According to r²SCAN+rVV10, tricarbonyl(2,3-dimethylbutadiene)ruthenium adsorbed on a full inhibitor layer of bis(dimethylamino)dimethylsilane (bound by SiMe2(NMe2)2 → SiC6H17N2* + ½ H2; 1.9 per nm²), less one molecule per cell, on bare Ru(0001) (1.57 nm² cell) has a shortest C–Ru distance between the molecule and the surface (C in the molecule, Ru in the surface) of 1.93 angstrom, a vertical distance of the precursor's Ru above the undisturbed layer's highest heavy atom of -2.4 angstrom and a net molecular charge in the adsorbed state (Bader partitioning) of -1.70 e.